When Cr1 Ru3 (space group Pmm2) is calculated with revTPSS, the calculated band gap is 0.00 eV.